Q: What does OFR2 give for AgCu$_{8}$ (I4/mmm, #139) (remark: doubtful: it includes the strain energy of another functional's geometry)?
A: The energy difference ΔE with respect to the P$\bar{3}$1m phase is -8.15 meV/atom.